Calculated properties

We ran DFT (PBEsol) on Ti2CN (space group R-3m) and found that its electrical resistivity at 300 K is 11.8 μΩ·cm.
We ran DFT (r2SCAN) on YZrAs2 (space group R-3m) and found that its electrical resistivity at 300 K is 26.9 μΩ·cm.
We ran DFT (r2SCAN) on LaRh (space group P6_3/mmc) and found that its electrical resistivity at 300 K is 22.5 μΩ·cm.